DFT results

C2 Fe1 N2 S2 (C2/m, No. 12) by r2SCAN+rVV10 => net magnetic moment 0.00 μB per atom
Al12 Si1 (100) surface (Im-3, No. 204), 4 Al termination above Al4Si by DFT-r2SCAN => outer atoms move out from slab middle (Al) -0.13 Å
O8 P2 Sn1 Sr1 Zn1 (P-1, No. 2), La_Sr, in the growth environment that most promotes this defect by r2SCAN with HSE06 band edges => formation energy with Fermi level at valence band top (charge +1) -1.59 eV, formation energy with Fermi level at valence band top (charge 0) 1.22 eV, formation energy with Fermi level at valence band top (charge -1) 5.11 eV
Cu2B2SeS3 (C2), Ho on Cu's site, in the growth that favours it most by r2SCAN with HSE06 band edges (remark: further charges may be stable) => formation energy with Fermi level in mid gap 4.81 eV
Zr3TiO8 (I-42m), Al on Zr's site, site 4d at 0 0.5 0.25 by r2SCAN with HSE06 band edges (remark: further charges may be stable) => transition level above valence band (+2/-1) 0.98 eV, transition level below conduction band (+2/-1) 4.15 eV
Ta3Cr3C (Fd-3m), (100) surface, ending in half a plane of Cr2C2 over 2 Cr by DFT-r2SCAN => surface energy 3.73 J/m²
Al1 Pt3 (100) surface (Pm-3m, No. 221), half a plane of Pt termination above PtAl by DFT-r2SCAN => outer atoms move out from slab middle (Pt) -0.34 Å
MgCN2 (R-3m), neutral Mg vacancy, Mg-rich by DFT-r2SCAN => unrelaxed formation energy 8.19 eV